Computed values

crystal  space group  system  theory  remark  work function [eV]
Zr2C  -  (001) surface slab, thickness ~9 Å, V replacing the outermost Zr atoms  GGA-PBEsol  -  4.03
SrAuZn3  I4mm, #107  (1 0 0) facet, film thickness 4.3 Å  GGA-PBEsol  doubtful  3.24
LaC8  P6/mmm, #191  (10-11) facet, film thickness 9.5 Å  HSEsol  -  1.82
La2CuSi2  C2/m  (010) surface, 8.4 Å film  HISS  -  3.06
Rh2AgSn4  R-3m  (10-11) surface, 7.3 Å film  TM  -  4.32
Y4Ir2Pd  R-3m, #166  (10-11) facet, film thickness 12.3 Å  r2SCAN-L  -  2.87
NbRhAu  I4mm, #107  (1 1 0) facet, film thickness 11.9 Å  r²SCAN  -  4.86
WAg  Cmme, #67  (1 0 0) facet, film thickness 4.7 Å  HSE  -  4.24
WTaAs3  C2/m  (100) surface, 11.0 Å film  HSE  -  4.94
Ti4CuSi4  C2/m, #12  (0 1 0) facet, film thickness 3.6 Å  DFT-LDA  -  3.95
AuCu5  -  (10-10) surface slab, ~12 Å thick ({11-20} of the parent hexagonal lattice), outermost Cu replaced by Ni  r²SCAN  doubtful  4.48
ZrNiGe  Pnma, #62  (0 0 1) facet, film thickness 3.6 Å  r²SCAN  -  3.48
LaPt3Al2  Cmcm, #63  (1 1 0) facet, film thickness 19.0 Å  rev-vdW-DF2  -  3.86
Ti2TaNbO8  Immm, #71  (0 1 0) facet, film thickness 9.9 Å  GGA-PBEsol  doubtful  4.55
LaYBi  P4/nmm, #129  (1 0 0) facet, film thickness 11.5 Å  HISS  -  3.20
ScRhCoIn  F-43m, #216  (1 1 0) facet, film thickness 6.6 Å  r2SCAN+rVV10  -  4.22
Au3Cu3Ga  P6_3/m, #176  (10-10) facet, film thickness 12.5 Å  GGA-PBEsol  -  4.85
La6GeSe5  C2/m  (010) surface, 12.8 Å film  HISS  -  2.33
Tl2WBr6  I4/m, #87  (1 0 1) facet, film thickness 17.6 Å  GGA-PBEsol  -  4.59
Ti3Co2Cu  P-3m1, #164  (10-10) facet, film thickness 10.9 Å  GGA-PBEsol  -  3.89
Cu2In  Cmcm  (001) surface, 8.5 Å film  GGA-PBEsol  -  4.49
ordered YTe0.5Se0.5  P4mm, #99  (1 1 0) facet, film thickness 11.6 Å  HSE  -  2.99
MgTiTa  P4/nmm, #129  (1 1 0) facet, film thickness 9.2 Å  MS0  -  4.09
Y2CuGa  -  (110) surface slab, thickness ~7 Å, Al replacing the outermost Ga atoms  SOGGA  -  3.71